Computed values

Task: estimate the PBE result for a neutral Al-on-Zr antisite in Zr2AlC MAX phase (P63/mmc) (32-atom cell, from the pure elements) (remark: doubtful: it includes the strain energy of another functional's geometry).
Answer: E_f 1.96 eV

Task: estimate the LAK result for Pd2IrNiSi8 (P2/m, no. 10).
Answer: density of electronic states g(E) within roughly 0.4 eV on either side of the Fermi level 0.201 states/eV per atom

Q: What does r2SCAN give for ilmenite-type LiNbO3 (remark: doubtful: it includes the strain energy of another functional's geometry)?
A: The enthalpy of formation is -2.83 eV per atom.
Measurements on LiNbO3 (hexagonal, R3c) find a formation enthalpy of -1365.2 kJ/mol, or -2.8299 eV/atom (298 K).

Task: estimate the LDA result for an ultrathin sheet of MoSeTe (R3m, no. 160) (3 layers) (remark: doubtful).
Answer: IP 3.83 eV